Computed values

According to HSE06, the (010) surface of Ti3C2O in C2/m (4.5 Å film) has a work function of 3.26 eV. At the HSE06 level, the (001) surface of TaW in P-1 (9.1 Å film) shows a work function of 4.89 eV. At the vdW-DF3-opt1 level, the (11-20) surface of Au3Sb2 in R-3m (4.0 Å film) shows a work function of 4.81 eV. At the optPBE-vdW level, the (110) surface of Ni3AuZn2 in P4/mmm (5.9 Å film) shows a work function of 5.07 eV. According to r2SCAN, AlIn2Sb3(010) in Cm, #8 (film thickness 11.5 Å) has a work function of 4.42 eV. At the PBEsol level, Ni8Nb(100) in I4/mmm, #139 (film thickness 11.2 Å) shows a work function of 4.86 eV. According to TASK, Ir2La3Ca2(110) in C2/m, #12 (film thickness 3.7 Å) has a work function of 2.14 eV. According to HSE06, ZnPd4Sc5(110) in P4/mmm, #123 (film thickness 9.2 Å) has a work function of 3.59 eV.